Calculated properties

Task: estimate the r2SCAN meta-GGA result for the Al-Cl pair (Al on Cu's site and Cl on Cu's site) in Cu [Fm-3m] (108-site supercell, 4.46 Å apart, on lattice sites 4.37 Å apart, sharing 2 host neighbours).
Answer: change in the relaxation volume on pairing 0.0 Å³, largest displacement of a host atom 0.10 Å, Bader charge of Al 1.77 e, shortest Al-Cu distance 2.52 Å, displacement of Al off the lattice site 0.02 Å and Bader charge of Cl -0.61 e

Q: What does r2SCAN meta-GGA give for the interstitial-interstitial N–O complex in copper dialuminide [I4/mcm] (θ phase structure, 96-site supercell, 4.93 Å apart, sharing no host neighbours, N beside 4 Al, O beside 4 Al)?
A: The change in the relaxation volume on pairing is 0.6 Å³, the largest displacement of a host atom is 0.22 Å, the Bader charge of N is -2.42 e, the shortest N-Al distance is 1.86 Å, the Bader charge of O is -1.83 e and the shortest O-Al distance is 1.92 Å.